crystal	space group	system	functional	remark	result
Nb7Ge2C6	R-3m	He interstitial defect	DFT-r2SCAN	-	Eb of one added He atom -1.91 eV; effective volume of one added helium atom 4.6 Å³; net cell magnetic moment change ΔM for one added He atom 0.00 μB
Hf2Ta4Os2Rh5Sb5Te2	C2	He interstitial defect	DFT-r2SCAN	in a cell of 20 atoms	Eb of one added He atom -0.56 eV; effective volume of one added helium atom 2.4 Å³
K2SiO3	Cmce	interstitial He	DFT-r2SCAN	in a cell of 24 atoms	Eb of one added He atom -0.41 eV; effective volume of one added helium atom 7.0 Å³
Bi3GeVMoO12	Cc	interstitial He	DFT-r2SCAN	-	Eb of one added He atom -0.92 eV; effective volume of one added helium atom 5.5 Å³; net cell magnetic moment change ΔM for one added He atom 0.00 μB
moganite (silica)	-	He interstitial defect	DFT-r2SCAN	-	Eb of one added He atom -0.42 eV; effective volume of one added helium atom 12.2 Å³
Mg2MoO5	C2/m	He interstitial defect	DFT-r2SCAN	-	Eb of one added He atom -0.09 eV; effective volume of one added helium atom 3.4 Å³; net cell magnetic moment change ΔM for one added He atom 0.00 μB
zirconia	R-3	He interstitial defect	DFT-r2SCAN	-	Eb of one added He atom -0.42 eV; effective volume of one added helium atom 4.0 Å³; net cell magnetic moment change ΔM for one added He atom 0.00 μB
NaNb4C3As2	R-3m	He interstitial defect	DFT-r2SCAN	-	Eb of one added He atom -1.08 eV; effective volume of one added helium atom 5.5 Å³; net cell magnetic moment change ΔM for one added He atom 0.00 μB